Simulation summary

Compound & Space group & Case & measured & Theory & Remark & Result \\
\hline
SiN & Pnnm & - & SiN (phase not stated): refractive index 2.2 (at 1550 nm, LPCVD film, nominal composition) & MS-B86bl & - & energy at which optical absorption first reaches 10 per micrometre 3.488 eV; optical reflectivity at a wavelength of 589 nm 16.00 %; index of refraction at 589 nm 2.333; imaginary part of the refractive index at 589 nm 0.000; index of refraction at 193 nm 2.122; imaginary part of the refractive index at 193 nm 0.823 \\
AuGaBrI3 & P1 & sheet, 2 layers & - & TASK & doubtful & ionization potential (IP) 6.61 eV \\
Ge5Si2C9 & P1 & - & - & DFT-HSE06 & - & D(E) averaged from about 0.4 eV below to about 0.4 eV above EF 0.124 states/eV per atom \\
Ta3B2 & P4/mbm & Te substituting for B, 1 in 12 & - & optB88-vdW & - & D(E) averaged from about 0.4 eV below to about 0.4 eV above EF 0.272 states/eV per atom \\
V5TiSb2 & P-4m2 & Bi_{Sb} defect, 1/8 substitution & - & HSE12s & - & D(E) averaged from about 0.4 eV below to about 0.4 eV above EF 0.597 states/eV per atom \\
Cu2Au8Mn & - & slab cut parallel to the (110) plane, ~8 Å thick, indexed on the ordered crystal's axes, outermost Au replaced by Hg & - & DFT-PBEsol & doubtful & near-EF spin polarization 0.07 % \\
TiMo3S5Se3 & Cm & - & - & DFT-HSE06 & - & D(E) averaged from about 0.4 eV below to about 0.4 eV above EF 0.179 states/eV per atom \\
Al2PtSrSi(100) slab & I4mm & 10.5 Å thick film & - & SCAN+rVV10 & - & calculated bandgap energy 0.00 eV \\
In5Ga3NAs7 & R3 & - & - & PET-OMat-S (machine-learned potential) & - & Voigt–Reuss–Hill shear modulus 23.60 GPa; Hill-averaged Young's modulus 61.31 GPa; elastic stiffness coefficient c11 90.08 GPa; elastic stiffness coefficient c12 41.89 GPa; elastic stiffness coefficient c13 32.37 GPa; elastic stiffness coefficient c33 70.39 GPa \\
LiN3 & C2/m & Na_{Li} defect, 1/12 substitution & - & M05 & - & calculated max. energy gap near EF 6.132 eV; calculated HOMO-LUMO energy gap ΔEHL 6.132 eV \\
Bi2RuO6 & C2/m & Sn_{Bi} defect (8-fold site), 1/8 substitution & - & PBEsol+DMFT & - & largest local d moment surviving at long times in the paramagnet 0.505 μB; maximum equal-time d-shell moment 1.753 μB \\
CuLa6Se5 & C2/m & neutral V_{La} defect (site 2 of 2), cell size N_atoms = 36 & - & DFT-r2SCAN & - & average outward displacement of the defect's nearest neighbors 0.048 Å; largest displacement of a host atom 0.239 Å \\